Simulation summary

At the derived from the RPA on the spins' coupling (on r2SCAN+U's orbitals) level, Mg5V3O8 (space group Cmcm) shows a ΔE_RPA = E(FM) − E(lowest antiparallel order) of 215 meV per magnetic atom. At the derived from the RPA on the spins' coupling (on r2SCAN+U's orbitals) level, LiYVO4 (space group Pmc21) shows a ΔE_RPA = E(FM) − E(lowest antiparallel order) of 13 meV per magnetic atom. According to derived from the RPA on the spins' coupling (on r2SCAN+U's orbitals), magnesium vanadium oxide (Mg₂VO₃) (space group Ibam) has a ΔE_RPA = E(FM) − E(lowest antiparallel order) of 213 meV per magnetic atom. According to derived from the RPA on the spins' coupling (on r2SCAN+U's orbitals), potassium iron oxide (KFeO₂) (space group Pna2₁) has a ΔE_RPA = E(FM) − E(lowest antiparallel order) of 318 meV per magnetic atom. According to derived from the RPA on the spins' coupling (on r2SCAN+U's orbitals), Cl₇FeSe (space group P1) (remark: too small to rank the orders) has a ΔE_RPA = E(FM) − E(lowest antiparallel order) of 0.0 meV per magnetic atom. According to derived from the RPA on the spins' coupling (on r2SCAN+U's orbitals), nickel molybdenum chloride (Ni₂Mo₂Cl₁₁) (space group P1̄) has a ΔE_RPA = E(FM) − E(lowest antiparallel order) of 76 meV per magnetic atom. At the derived from the RPA on the spins' coupling (on r2SCAN+U's orbitals) level, Mg6Mo2O9 (space group P-31m) shows a ΔE_RPA = E(FM) − E(lowest antiparallel order) of 475 meV per magnetic atom. At the derived from the RPA on the spins' coupling (on r2SCAN+U's orbitals) level, strontium copper oxide (Sr₂Cu₃O₅) (space group Cmmm) shows a ΔE_RPA = E(FM) − E(lowest antiparallel order) of 193 meV per magnetic atom. According to derived from the RPA on the spins' coupling (on r2SCAN+U's orbitals), magnesium chromium ruthenium oxide (Mg₂CrRuO₆) (space group R3) has a ΔE_RPA = E(FM) − E(lowest antiparallel order) of 77 meV per magnetic atom. At the derived from the RPA on the spins' coupling (on r2SCAN+U's orbitals) level, copper chromium fluoride (CuCrF₈) (space group Cmcm) shows a ΔE_RPA = E(FM) − E(lowest antiparallel order) of 58 meV per magnetic atom. At the derived from the RPA on the spins' coupling (on r2SCAN+U's orbitals) level, FeO(OH)·H₂O (space group P2₁/c) shows a ΔE_RPA = E(FM) − E(lowest antiparallel order) of 158 meV per magnetic atom. At the derived from the RPA on the spins' coupling (on r2SCAN+U's orbitals) level, Li₆Mn₂N₂OS (space group Pc) shows a ΔE_RPA = E(FM) − E(lowest antiparallel order) of 701 meV per magnetic atom. At the derived from the RPA on the spins' coupling (on r2SCAN+U's orbitals) level, nickel molybdenum chloride (Ni₂Mo₃Cl₁₄) (space group P1̄) shows a ΔE_RPA = E(FM) − E(lowest antiparallel order) of 107 meV per magnetic atom. According to derived from the RPA on the spins' coupling (on r2SCAN+U's orbitals), Cu(C₁₀H₁₀N₄)(NO₃)₂ (space group P1̄) (remark: too small to rank the orders) has a ΔE_RPA = E(FM) − E(lowest antiparallel order) of 0.0 meV per magnetic atom. At the derived from the RPA on the spins' coupling (on r2SCAN+U's orbitals) level, Al3CrO6 (space group R3) (remark: too small to rank the orders) shows a ΔE_RPA = E(FM) − E(lowest antiparallel order) of 2 meV per magnetic atom. At the derived from the RPA on the spins' coupling (on r2SCAN+U's orbitals) level, gallium molybdenum oxide (Ga₃MoO₆) (space group R3̄) shows a ΔE_RPA = E(FM) − E(lowest antiparallel order) of 609 meV per magnetic atom. According to derived from the RPA on the spins' coupling (on r2SCAN+U's orbitals), FOV (space group Pmn2₁) has a ΔE_RPA = E(FM) − E(lowest antiparallel order) of -14 meV per magnetic atom. According to derived from the RPA on the spins' coupling (on r2SCAN+U's orbitals), FeCN₃H₆S₂ (space group P1̄) has a ΔE_RPA = E(FM) − E(lowest antiparallel order) of 563 meV per magnetic atom. At the the RPA on the spins' coupling level, BiMo₂O₁₀ (space group P2₁/m) (remark: too small to rank the orders) shows a ΔE_RPA = E(FM) − E(lowest antiparallel order) of 0.0 meV per magnetic atom. According to derived from the RPA on the spins' coupling (on r2SCAN+U's orbitals), Sr3Co2O5Br2 (space group Imm2) has a ΔE_RPA = E(FM) − E(lowest antiparallel order) of 330 meV per magnetic atom. According to derived from the RPA on the spins' coupling (on r2SCAN+U's orbitals), francium nickel iron oxide (Fr₃NiFe₂O₆) (space group P3̄) has a ΔE_RPA = E(FM) − E(lowest antiparallel order) of 383 meV per magnetic atom. At the derived from the RPA on the spins' coupling (on r2SCAN+U's orbitals) level, rubidium strontium manganese phosphide (Rb₂SrMn₄P₄) (space group I4/mmm) shows a ΔE_RPA = E(FM) − E(lowest antiparallel order) of 475 meV per magnetic atom. At the derived from the RPA on the spins' coupling (on r2SCAN+U's orbitals) level, iron tungsten chloride (FeWCl₆) (space group Pmma) shows a ΔE_RPA = E(FM) − E(lowest antiparallel order) of 257 meV per magnetic atom. According to derived from the RPA on the spins' coupling (on r2SCAN+U's orbitals), Fe₈H₆O₁₅ (space group C2) has a ΔE_RPA = E(FM) − E(lowest antiparallel order) of 183 meV per magnetic atom.